one N atom on free-standing monolayer 1H-MoS2 with a double S vacancy spanning both faces at minimum separation, at its landing spot on the sheet
functional: r2SCAN+rVV10
highest harmonic wavenumber of the guest with the sheet frozen: 681 cm^-1
ω_harm of the guest (2nd highest mode, fixed sheet): 676 cm^-1
harmonic wavenumber ν̃ of the 3rd highest guest mode (rigid sheet): 437 cm^-1

single Se atom on suspended monolayer h-BN with a tetravacancy formed by removing one N and its three nearest neighbours, its 6 edge atoms substituted by O, at the saddle point for passage through the sheet
functional: r2SCAN+rVV10
remark: within the noise
3rd highest harmonic frequency of the guest with the sheet frozen, imaginary given as negative: -73 cm^-1

one Ne atom on free-standing graphene with a divacancy whose 4 rim atoms are replaced by N, at the transition state for passing through
functional: r2SCAN+rVV10
highest harmonic wavenumber of the guest with the sheet frozen: 466 cm^-1
ω_harm of the guest (2nd highest mode, fixed sheet): 447 cm^-1
imaginary wavenumber along the reaction path (frozen sheet): 238 cm^-1

one Cl atom on free-standing monolayer h-BN with a single B vacancy whose 3 rim atoms are replaced by O, where it lands
functional: r2SCAN+rVV10
remark: within the noise
ω_harm of the guest (2nd highest mode, fixed sheet): 56 cm^-1
harmonic wavenumber ν̃ of the 3rd highest guest mode (rigid sheet): 45 cm^-1

one Br atom on free-standing graphene with a divacancy whose 4 rim atoms are replaced by O, at the saddle point for passage through the sheet
functional: r2SCAN+rVV10
remark: bonds of the sheet break open
highest harmonic wavenumber of the guest with the sheet frozen: 332 cm^-1
ω_harm of the guest (2nd highest mode, fixed sheet): 187 cm^-1

one Si atom on free-standing graphene with a divacancy whose 4 rim atoms are replaced by N, at its landing spot on the sheet
functional: r2SCAN+rVV10
highest harmonic wavenumber of the guest with the sheet frozen: 482 cm^-1
ω_harm of the guest (2nd highest mode, fixed sheet): 421 cm^-1
harmonic wavenumber ν̃ of the 3rd highest guest mode (rigid sheet): 300 cm^-1